First-principles data

The (010) facet of Al5As3Se3 [Cm, #8] was studied in r²SCAN+rVV10, where its ionization potential equals 5.46 eV.
Within r²SCAN+rVV10, the (102) facet of AgCuI2 [I-42d, #122] is found to have an ionization potential of 5.42 eV.
Within r²SCAN+U+rVV10, the (211) surface of BiCu2O4 [I41/a] is found to have an ionization potential of 5.68 eV.
Within r²SCAN+U+rVV10, the (010) facet of Cu(NO3)2 [Pmc21, #26] is found to have an ionization potential of 7.80 eV.
The (110) facet of Mg2ZnS3 [Cmc21, #36] was studied in DFT (r2SCAN), where its ionization potential equals 6.73 eV.
The (0001) facet of LiNdSe2 [R-3m, #166] was studied in r²SCAN+rVV10 (remark: 4f levels left out), where its ionization potential equals 4.95 eV.
Within DFT (r2SCAN), the (102) surface of LiSrAlN2 [P21/c] is found to have an ionization potential of 2.71 eV.
The (10-10) facet of CuTaO3 [R-3c, #167] was studied in DFT (r2SCAN), where its ionization potential equals 4.84 eV.
The (120) surface of BeSnAs2 [Pna21] was studied in DFT (r2SCAN), where its ionization potential equals 5.03 eV.
Within DFT (r2SCAN), the (110) facet of BaPdSe2 [Cmcm, #63] is found to have an ionization potential of 3.66 eV.
The (02-21) facet of Mg3V2O8 [R-3m, #166] was studied in DFT (r2SCAN), where its ionization potential equals 7.75 eV.
The (001) facet of RaB2O4 [Pbcn, #60] was studied in r²SCAN+rVV10, where its ionization potential equals 5.50 eV.